Within r²SCAN, a tetragonal RhCo2Ni(100) slab (space group No. 139) (5.4 Å slab) is found to have a workfunction of 4.69 eV. Within HISS, a (11-20) thin film of SrAgCu (thickness ≈ 11 Å, Pd substituted for the outermost Ag) is found to have a workfunction of 3.08 eV. Within LDA, a tetragonal Hf6MoAl(100) slab (space group No. 139) (11.3 Å slab) is found to have a workfunction of 3.79 eV. an orthorhombic Ca2Pd2Cu(100) slab (space group No. 71) (8.5 Å slab) was studied in mBEEF, where its workfunction equals 3.21 eV. Within HSE, an orthorhombic CaNi2P4(010) slab (space group No. 70) (9.2 Å slab) is found to have a workfunction of 4.05 eV. Within r²SCAN, a (11-20) thin film of VTlF2 (thickness: approx. 10 Å, indexing: ordered cell, substitution: Ga for outermost Tl) is found to have a workfunction of 3.04 eV. a tetragonal BaAu2Si(110) slab (space group No. 141) (9.4 Å slab) was studied in LDA, where its workfunction equals 3.35 eV. Within GGA-PBEsol, a (11-20) film of BaSrCu2Si2 (about 8 Å thick) is found to have a workfunction of 3.23 eV. Within HSE, the (11-20) surface of MgYPd4Sn2 (space group R-3m) (6.9 Å film) is found to have a workfunction of 4.04 eV. The (001) surface of MoCo5Pt6 (space group Immm) (5.7 Å film) was studied in r²SCAN (remark: doubtful), where its workfunction equals 4.90 eV. Within GGA-PBEsol, a (110) film of MoP (about 8 Å thick, with N for the outermost P) is found to have a workfunction of 3.93 eV. Within HISS+SOC, a sheet of V2Se (space group P4/nmm) (1 layer) is found to have a workfunction of 4.13 eV. an orthorhombic CoNi2Te2(010) slab (space group No. 72) (20.7 Å slab) was studied in GGA-PBEsol, where its workfunction equals 4.33 eV. The (110) surface of Cr2CoGe (space group F-43m) (8.1 Å film) was studied in GGA-PBEsol (remark: doubtful), where its workfunction equals 4.70 eV. Within HSE, an orthorhombic TaRhGe(010) slab (space group No. 62) (7.7 Å slab) is found to have a workfunction of 4.74 eV. a monoclinic Sr2ZnGa2(010) slab (space group No. 12) (9.4 Å slab) was studied in GGA-PBEsol, where its workfunction equals 3.16 eV.